Simulation summary

interstitial H near the amorphous Al$_2$O$_3$/β-Ga$_2$O$_3$($\bar{2}$01) interface, 4.3 Å into the β-Ga2O3 from interface 1, bonded to 1 O at charge +1, bonded to 2 Ga at charge -1 by HSE06 (remark: one site in one model; shallow levels aren't counted) -> stable charge across the gap of β-Ga2O3 1 e
the reaction Si3H8* → SiH3SiH2* + SiH3* on Ru/Si-terminated CsCl-type RuSi(110) precovered with 14.4 Si per nm², 0.97 nm² cell by RPBE//rev-vdW-DF2 (remark: the clean surface was searched harder than the layer; it binds differently on the clean surface) -> transition-state destabilization relative to the clean surface, both energies referenced to the gas (positive = less stable) 2.85 eV
amorphous indium gallium zinc oxide with an atomic ratio of In:Ga:Zn = 1:4:1, Ga atom (bonded to 4 O; 3.26 Å from the defect) at an O vacancy (charge +2; the missing O was bonded to 2 In and 1 Ga; nearest metals In at 2.3 Å, Ga at 2.7 Å, In at 2.8 Å, Ga at 3.1 Å and Ga at 3.3 Å) by HSE06 on r²SCAN geometries (remark: such values missed their lab check; a learned potential made the glass) -> ⁷¹Ga QCC (C_Q) 18.8 MHz
TS‡ of the gas-phase silylation Si$_2$H$_6$ + Hf(N(CH$_3$)$_2$)4 → SiH$_3$N(CH$_3$)$_2$ + Hf(N(CH$_3$)$_2$)3(SiH$_3$), on the singlet potential energy surface by ωB97X-D3(BJ) -> breaking Hf–N bond length 2.31 Å, Mayer bond order of the scissile hafnium–nitrogen bond 0.41, breaking-bond distance r(Si–Si) 2.58 Å, Mayer bond-order index for the dissociating Si-Si bond 0.61, r_Hf–Si (forming bond) 2.91 Å, Mayer bond order between the bond-forming Hf and Si atoms 0.41
Pt2Si (space group I4/mmm), free-standing 0.2 nm thick (112) film, 1 atomic layer, 300 K, current along [1-10] by RPBE on rescaled r²SCAN geometries (remark: not checked against measurements) -> ballistic conductance per unit width for a Fermi level shift of -0.2 eV 4.75 G₀/nm, ballistic conductance per unit width for a Fermi level shift of -0.1 eV 3.04 G₀/nm, ballistic conductance per unit width for a Fermi level shift of +0.1 eV 3.10 G₀/nm, ballistic conductance per unit width for a Fermi level shift of +0.2 eV 3.22 G₀/nm
amorphous InZnO_x (In/Zn = 1/3), O atom (bonded to 2 In and 2 Zn; 3.73 Å from the defect) at interstitial H (charge -1; as H on metal; nearest metals Zn at 1.6 Å, Zn at 2.4 Å, Zn at 2.4 Å, Zn at 2.7 Å and Zn at 3.2 Å) by r2SCAN (remark: such values missed their lab check; a learned potential made the glass; usually not the lowest form at this charge; includes a lasting rearrangement of the glass) -> ¹⁷O quadrupolar coupling constant C_Q -2.41 MHz, quadrupolar asymmetry parameter η$_Q$ 0.26
amorphous In-Zn oxide (In:Zn = 1:5), O atom (bonded to 4 Zn at 1.88 to 2.02 Å) (the higher in coupling of 2 such), defect-free, quenched sample 6 by LAK on r²SCAN geometries (remark: such values missed their lab check; a learned potential made the glass) -> ¹⁷O quadrupolar coupling constant C_Q 1.28 MHz
Mn in fcc Cu (at the Σ7 (321)[$\bar{1}$11] STGB), taking the place of copper atoms, 1.05 solute atoms per square nanometre by r²SCAN + Landauer transport (remark: this method missed its lab check on pure metals' clean boundaries; the functionals differ widely on the added resistance; what a magnetic solute adds depends strongly on the functional; may not be converged) -> additional specific resistance due to the solute 0.005 fΩ m², RA 0.161 fΩ m², mean electron reflection probability 15.6 %, ballistic Landauer conductance per unit area 0.9663 ×10¹⁵ S/m²